Computed values

compound, symmetry, system, method, result
NdNiAl2, Cmcm, +2% uniaxial strain along [001], BEEF-vdW, density of states within about 0.2 eV of the Fermi energy 1.113 states/eV per atom; electron spin polarization in an energy window around E_F 51.02 %; max. atomic spin moment m_s 3.227 μB
Nb2TiMo, P4/mmm, -, v2-sregTM, density of states within about 0.2 eV of the Fermi energy 1.339 states/eV per atom; average Fermi velocity 3.832 10⁵ m/s